Simulation summary

- Hf(OMe)4 adsorbed on Mo(110), with half a layer of O in threefold hollows (2×1), coverage 0.89 per nm², intact: vdW-DF2 (remark: not checked against measurements; counts from the monomer, though the vapour can be largely dimers) ΔE_ads (negative means binding) -2.01 eV
- H-covered Pd(111) at a coverage of 22.9 H atoms/nm², starting from the clean surface, surface unit cell of 0.79 nm²: r2SCAN+rVV10 (remark: its electronic state is in doubt; r2SCAN+rVV10's magnetism here may be an artefact) number of broken back bonds per cell 0.0
- polar orthorhombic (Pca21) ZrO2 with La on 6.25% of the cation sites and H on 3.12% of the anion sites, no applied stress, one SQS realization with cell contents Zr30La2O62H2: r2SCAN+rVV10 effective coordination number (ECN) of H 2.9, average length of bonds to H 2.113 Å
- wurtzite GaN co-doped with Mg (25% of cation sites) and Si (25% of cation sites), no applied stress, one SQS realization with cell contents Ga24Mg12Si12N48: r2SCAN+rVV10 effective coordination number (ECN) of N 3.5, average length of bonds to N 1.884 Å
- monoclinic gallium sesquioxide, Zr substituting for Ga, octahedrally coordinated Ga site, q = +1, defect density 1e20 cm⁻³, without phonon-carrier scattering, orientation-averaged: r2SCAN + T-matrix and Boltzmann transport (remark: this method missed its lab check on dopants that give free carriers) κL (300 K, defect mass perturbation only) 18.5 W m⁻¹ K⁻¹
- SiGe (F-43m) with In on 6.25% of the Si sites (1.5×10²¹ cm⁻³), ordered alloy, periodic array of neutral dopants, at the undoped r2SCAN lattice, no spin-orbit coupling: LAK on r2SCAN geometries (remark: not checked against measurements) cell volume times rms matrix element of the dopant potential between valence states separated by 0.80 Å⁻¹ and lying 0.36 eV from the band edge 150 eV Å³
- gaseous [Ti(NCO)4]2: PBE0-D3(BJ) r_min(Ti–N), centre to ligand 1.869 Å, longest Ti–N distance from central atom to ligand 2.181 Å, intrinsic atomic orbital charge on the central Ti 1.47 e, atoms-in-molecules (AIM) charge of the central Ti atom 2.31 e, r(M···M) between the two central atoms 3.400 Å
- a 6-atom In cluster on hydroxylated α-Al2O3(0001), with 15.3 bridging OH per nm², unreacted with the surface: HSE06+D3(BJ)//r2SCAN+rVV10 (remark: the same calculation in r2SCAN+rVV10 missed its lab check; the flat form isn't level) energy of the heaped or upright form less the flat-lying form 0.04 eV
- In-Ga-Zn oxide (amorphous, 1:4:1 metal atomic ratio), O atom (bonded to 2 Ga and 1 Zn at 1.83 to 1.97 Å), melt-quench model no. 2, without defects: HSE06 on r2SCAN geometries (remark: such values missed their lab check; a learned potential made the glass) ¹⁷O quadrupole coupling C_Q (eQV_zz/h) 5.66 MHz
- amorphous In-Ga oxide (In:Ga = 3:1), Ga atom (bonded to 4 O; 2.86 Å from the defect) at an O vacancy (charge +2; the missing O was bonded to 2 In and 1 Ga; nearest metals In at 2.5 Å, In at 2.6 Å, Ga at 2.9 Å, Ga at 3.1 Å and In at 3.5 Å): r2SCAN (remark: not checked against measurements; a learned potential made the glass; without the cell's charged background, about 0.2 eV higher per unit of positive charge; with the core hole its sign may differ) initial-state Ga 1s core-level shift (CLS) from the mean Ga binding energy in the defect-free film 0.07 eV, defect-induced initial-state shift in the Ga 1s binding energy of the same atom 0.04 eV
- perovskite SrTiO3 with 1 Sr vacancy and 1 O vacancy in 8 formula units, lowest arrangement found, stress-free, space group Amm2, pseudocubic axes a ≤ b ≤ c: LDA (remark: not checked against measurements; functionals disagree on whether it's polar; the cell is polar, so this may be a frozen ferroelectric's response; omits the quantum motion that keeps real SrTiO3 non-polar; includes local shifts around the defects) ionic polarization calculated from formal charges 13.0 μC/cm2
- gas-phase dissociative ionization e⁻ + GaMe2(vinyl) → GaMe2 + C2H3⁺ + 2 e⁻: CCSD(T)//ωB97X-D3(BJ) (remark: not checked against measurements) thermodynamic threshold energy at 0 K 12.30 eV